Compound	Symmetry	Method	Theoretical Eg [eV]
K2SrCeO4	P2/m	HSE06	4.14
RbKCoO3	P21/m	HSE06	2.27
FeNiGe	P63/mmc	r2SCAN	0.00
TaW3Mo8	Cmmm	r2SCAN	0.00
Mg5Pt2Bi2	Cmce	r2SCAN	0.00
CoIr3	C2/m	HSE06	0.00
CaLa2Si2	P4/mbm	HSE06	0.00
FeNiCu2	R3m	HSE06	0.00